Formula, Space group, Theory, Remark, Excess enthalpy over a mechanical mixture of Cm Al2TaNbO8 and Cm Sc2TaNbO8 [meV/atom]
ScAlTaNbO8, Cm, RPBE, doubtful: it includes the strain energy of another functional's geometry, 27.83